Calculated properties

PBE0-D3(BJ) gives gaseous SnCl4(NCMe) (NCMe: acetonitrile) a dipole moment of 8.36 D, a HOMO energy of -8.67 eV, a calculated HOMO-LUMO gap of 6.15 eV, a zero-point energy of 135.3 kJ/mol, a standard entropy at 298 K of 477 J/(mol K) and a harmonic wavenumber of the strongest infrared band of 393 cm-1.

ωB97M-V without VV10//ωB97X-D3(BJ) predicts that gaseous BaI2 (name: barium diiodide) has a dipole moment of 6.26 D.

ωB97M-V without VV10//ωB97X-D3(BJ) gives gaseous NiF(dmamp) (name: (1-dimethylamino-2-methyl-2-propoxo)fluoronickel) a dipole moment of 4.83 D.

ωB97X-D3(BJ) gives gaseous IrH(SiH3)(acac)(CO) (acac: acetylacetonate) a dipole moment of 4.37 D.